Simulation summary

| Crystal | Case | Theory | Greatest force pulling the Ta back [eV/Å] | Rise of the Ta at the greatest force [Å] | Angle of its flight from the normal (as the Ta comes clear) [degrees] | Kinetic energy of its lateral motion (as the Ta comes clear) [eV] | Kinetic energy of the slab (as the Ta comes clear) [eV] | Largest displacement in the slab (as the Ta comes clear) [Å] |
|---|---|---|---|---|---|---|---|---|
| bare cubic TaN(100) | recoil ejection of Ta from the surface, kick along the outward normal to the Ta atom, which has 5 Ta-N bonds to the surface and lies 0.35 Å below the highest atom, 0.77 nm² cell at 0 K, one trajectory after a recoil of 9.477 eV | r2SCAN molecular dynamics | 4.65 | 1.62 | 8 | 0.01 | 0.72 | 0.18 |